Formula, Space group, Case, Theory, Ionization potential (IP) [eV]
GaPdAgO4, "Imma, #74", "(110) facet, terminated by half a layer of Ag over 2 O, from the bulk band edges", r2SCAN, 5.6